DFT results

1. ordered CrHf0.5Zr0.5TaC3 (Pmn21, No. 31), superlattice with a 2 + 2 repeat: DFT (PBEsol) (remark: not the ground state) DOS within ~0.4 eV of EF 0.457 states/eV per atom, spin polarization near EF 37.02 %, largest local spin magnetic moment μ_spin 1.950 Bohr magnetons
2. Ti6GeSb (Amm2, No. 38), superlattice with a 1 + 1 repeat: SCAN DOS within ~0.4 eV of EF 0.932 states/eV per atom